crystal; case; theory; remark; activation barrier (from the adsorbed state) [eV]; transition-state energy (relative to the separated reactants) [eV]; reverse barrier [eV]; overall barrier (largest rise from any state to a later one) [eV]
Mo (110) surface, no adsorbates; etch step CF4(g) → CF3 (on 3 Mo) + F (on 3 Mo) (CF4 breaking its C-F bond), surface area of 1.12 nm² per cell; RPBE//r²SCAN+rVV10; not checked against measurements; 1.27; 1.43; 2.44; 1.43